First-principles data

PBEsol on HSE06 geometries run on β-Si3N4 (P63/m), interstitial Si, charge +3, spin 1/2, about Cs symmetry, nucleus: N with 3 Si at 1.76 to 1.80 Å, 2.29 Å from the atom with the most spin (remark: the sign means little, as η is near 1) finished: CQ(¹⁴N) = 0.58 MHz